First-principles data

HSE06 run on MoPdSe4 (P2_1/c) (remark: doubtful: the cell and its end members may not have kept one structure) finished: ΔH_mix relative to PdSe2 (Pa-3) and MoSe2 (Pa-3) = 35.23 meV atom⁻¹
AM05 run on MoPd3Se8 (R-3) (remark: doubtful: it includes the strain energy of another functional's geometry) finished: ΔH_mix relative to PdSe2 (Pa-3) and MoSe2 (Pa-3) = -67.56 meV atom⁻¹